DFT results

CaBa3H4N4 (I4mm, no. 107) | GGA-PBEsol (remark: doubtful) | directional harmonic mean hole mass ⟨1/mh*⟩⁻¹: 0.851 m_0
La7YSe12 (C2) | r2SCAN meta-GGA (remark: doubtful) | directional harmonic mean hole mass ⟨1/mh*⟩⁻¹: 1.204 m_0
Sr2WO5 (strontium tungsten oxide) (C2/c, no. 15) | GGA-PBEsol | directional harmonic mean hole mass ⟨1/mh*⟩⁻¹: 1.893 m_0 | isotropic shear modulus μ (Hill approximation): 53.83 GPa | Hill-averaged Young's modulus: 131.8 GPa | Poisson's ratio from the Hill-averaged bulk and shear moduli: 0.224 | speed of sound (longitudinal, polycrystalline): 4.902 km/s | polycrystalline transverse sound velocity: 2.923 km/s
ordered SrTe0.25Se0.75 (R-3m, no. 166) | optPBE-vdW | directional harmonic mean hole mass ⟨1/mh*⟩⁻¹: 0.532 m_0
Ga3InTeSe2S (Cm, no. 8) | HSE06+D3(BJ) | directional harmonic mean hole mass ⟨1/mh*⟩⁻¹: 0.321 m_0 | isotropic shear modulus μ (Hill approximation): 20.21 GPa | Hill-averaged Young's modulus: 50.50 GPa | highest Gamma-point phonon wavenumber of the calculated cell: 318.5 cm^-1 | excess enthalpy over a mechanical mixture of Cm In4TeSe2S and Cm Ga4TeSe2S: 9.674 meV/atom | Poisson's ratio from the Hill-averaged bulk and shear moduli: 0.250
LaBiGa2O6 (lanthanum bismuth gallium oxide) (R3, no. 146) | SG4 | directional harmonic mean hole mass ⟨1/mh*⟩⁻¹: 1.626 m_0
Zn4Mg2S5Se (P3m1, no. 156) | r2SCAN meta-GGA | directional harmonic mean hole mass ⟨1/mh*⟩⁻¹: 0.478 m_0
Ba4SbCl5 (Immm, no. 71) | r2SCAN meta-GGA (remark: doubtful) | directional harmonic mean hole mass ⟨1/mh*⟩⁻¹: 0.708 m_0
ScSb3Se2Te4 (Pm, no. 6) | rVV10 (remark: doubtful) | directional harmonic mean hole mass ⟨1/mh*⟩⁻¹: 0.188 m_0
Mg4K2Cs2SbAs3 (I4mm, no. 107) | r²SCAN+SOC | directional harmonic mean hole mass ⟨1/mh*⟩⁻¹: 0.595 m_0 | excess enthalpy over a mechanical mixture of P4mm CsKMg2Sb2 and P4mm CsKMg2As2: 13.06 meV/atom
Mg3CaAsSe2Cl (Immm, no. 71) | WC | directional harmonic mean hole mass ⟨1/mh*⟩⁻¹: 0.557 m_0
KRbAs2F8 (C2, no. 5) | DFT-LDA (remark: doubtful) | directional harmonic mean hole mass ⟨1/mh*⟩⁻¹: 7.573 m_0